Computed values

formula & space group & method & remark & alloy formation enthalpy from the Pm-3m parent compounds Co3InN and Co3InC [meV atom⁻¹] \\
\hline
In2Co6CN & No. 225 & WC & doubtful: it includes the strain energy of another functional's geometry & 13.38 \\